At the PBEsol level, N diffusion along the Σ5 (001) twist GB in fcc Cu (remark: the same calculation in r2SCAN missed its lab check) shows an E$_{seg}$ relative to the most stable bulk Cu site (negative = bound) of -0.67 eV.